Computed values

[LDA] MgCd2Te3 (P3m1), (11-20) surface, 9.3 Å film (remark: doubtful: it includes the strain energy of another functional's geometry): surface energy = 0.4 J/m^2
[WC] Pd2Au (Cmcm), (001) surface, 9.9 Å film (remark: doubtful: it includes the strain energy of another functional's geometry): surface energy = 1.7 J/m^2
[MACE-MPA-0 (machine-learned potential)] CaEu (P-6m2), (11-20) surface, 9.7 Å film: surface energy = 0.4 J/m^2
[r2SCAN+SOC] hcp lutetium, (0001) face, 16.1 Å film (remark: doubtful: it includes the strain energy of another functional's geometry): surface energy = 1.3 J/m^2
[PBEsol] orthorhombic ordered Hf0.8Zr0.2N (Immm), (010) face, 4.5 Å film (remark: doubtful: it includes the strain energy of another functional's geometry): surface energy = 1.9 J/m^2
[vdW-DF-cx] ScAl5N6 (C2/m), (010) surface, 13.2 Å film (remark: doubtful: it includes the strain energy of another functional's geometry): surface energy = 3.8 J/m^2
[SevenNet-0 (machine-learned potential)] orthorhombic NbTa2Si6 (C222), (001) face, 13.1 Å film: surface energy = 1.6 J/m^2
[r2SCAN+D4] rhombohedral bismuth, (0001) face, 3.9 Å film: surface energy = 0.2 J/m^2 [measured: Bi (phase not stated): mean surface energy = 0.501 J/m² (509 to 518 K)]
[PBE] orthorhombic Zn5S2Se2Te (Imm2), (100) face, 6.0 Å film (remark: doubtful: it includes the strain energy of another functional's geometry): surface energy = 0.4 J/m^2
[r2SCAN] monoclinic WTi (P21/m), (001) face, 20.5 Å film: surface energy = 2.5 J/m^2
[PBE] monoclinic Ag5Li2 (C2/m), (100) face, 14.6 Å film: surface energy = 0.7 J/m^2
[r2SCAN] α-quartz silica (P3221), (0001) face, 14.7 Å film (remark: doubtful: it includes the strain energy of another functional's geometry): surface energy = 2.5 J/m^2 [measured: SiO2 (quartz, P3121): mean surface energy = 0.78 J/m² (powder)]
[PBEsol] CsCl-type YMg, (110) face, 13.4 Å film (remark: doubtful: it includes the strain energy of another functional's geometry): surface energy = 1.0 J/m^2
[PBE] trigonal AlGaInN3 (P3m1), (11-20) face, 6.6 Å film: surface energy = 1.4 J/m^2
[PBEsol] TiCrC2 (R-3m), (11-20) surface, 8.8 Å film (remark: doubtful): surface energy = 3.1 J/m^2
[PBE+D3(BJ)] rhombohedral lanthanum aluminate (R-3c), (11-20) face, 10.7 Å film (remark: doubtful: it includes the strain energy of another functional's geometry): surface energy = 1.7 J/m^2